crystal; system; functional; mean Bader charge of Hf [e]; mean Bader charge of Zr [e]; mean Bader charge of O [e]; mean Bader charge of Se [e]
selenium-substituted monoclinic Hf0.5Zr0.5O2, space group P21/c, with Se on 1.56% of anion sites; cell and ions relaxed to zero stress, single Hf16Zr16O63Se SQS cell; r²SCAN+rVV10; 2.71; 2.68; -1.35; -1.04